## antifluorite dipotassium polonide(111) surface, 9.6 Å thin film
DFT-HSE06 results
computed band gap: 2.31 eV

## Ti₅NbTa₂C₆ (space group Amm2, no. 38)
DFT-HSE06 results
volume: 11.6 Å³/atom